## Mo2V5 (C2/m)
r2SCAN results
lightness (L*): 81
redness (a*): 0.00
CIE b*: 4
CIELAB chroma C*: 4

## P2TaTi (P-3m1)
r2SCAN results
lightness (L*): 76
redness (a*): 0.00
CIE b*: 2
CIELAB chroma C*: 2

## Cu2Ir2Zn5 (P-1)
r2SCAN results
lightness (L*): 80
redness (a*): -2
CIE b*: 4
CIELAB chroma C*: 4

## WRu4Al3 (I4/mmm)
r2SCAN results
lightness (L*): 76
redness (a*): 3
CIE b*: -2
CIELAB chroma C*: 4

## BaNi2Sn (R-3m)
r2SCAN results
lightness (L*): 75
redness (a*): -2
CIE b*: 5
CIELAB chroma C*: 6

## Mg2AgZn3 (Fmmm)
r2SCAN results
lightness (L*): 89
redness (a*): -2
CIE b*: -4
CIELAB chroma C*: 4

## Cu4LaY5 (P4/mmm)
r2SCAN results
lightness (L*): 78
redness (a*): 0.00
CIE b*: 9
CIELAB chroma C*: 9

## Mg3Pd2Zn3 (Cmcm)
r2SCAN results
lightness (L*): 87
redness (a*): 6
CIE b*: 8
CIELAB chroma C*: 10